Simulation summary

crystal, system, functional, remark, result
Si–H bond-breaking reaction of the model silicon cluster SiH(SiH₃)F-H with HF₂⁻ in water, "extra explicit waters: 3, etchant: 1 M, mechanism: associative", ωB97M-V/SMD//B3LYP-D4, this method missed its lab check; the change with temperature is unreliable, "Gibbs energy barrier at 80 °C (largest rise from the reactants or any minimum reached first) 60.6 kJ/mol; log10 of the Eyring rate per bond in s⁻¹ (80 °C, 1 mol/L of etchant) 3.9"
H atom in an interstitial position near the boundary between orthorhombic Hf₀.₅Zr₀.₅O₂(100) and amorphous Al₂O₃, "depth 0.2 Å in o-Hf₀.₅Zr₀.₅O₂ (from interface 2), 1 O neighbours at q = +1, 1 Al neighbours at q = -1", HSE06 hybrid DFT, one site in one model; its depth differs with its charge, "net spin moment (charge state -1) 0.00 μB; length of the H atom's shortest bond, to Al (charge state -1) 1.704 Å; intrinsic atomic orbital (IAO) charge of the H atom (charge state -1) -0.30 e"
adsorbed W monomer on a pseudomorphic Ru double layer on Ir(111), -, r2SCAN+rVV10, not checked against measurements; the program warned about an electronic state; the added element's arrangement is assumed, hopping diffusion barrier in the easiest direction 0.610 eV
TS4 of Si-N bond breaking in Si(NH₂)₂(OH)-NHSiH₃ (SiN_x cluster model) by the OH⁻ anion in water, "6 further explicit waters, etchant at 1 mol/L, associative path; at this point: H transfer", B3LYP-D4/C-PCM, -, Si-N distance (bond to the leaving group) 1.930 Å; magnitude of the imaginary frequency 984 cm-1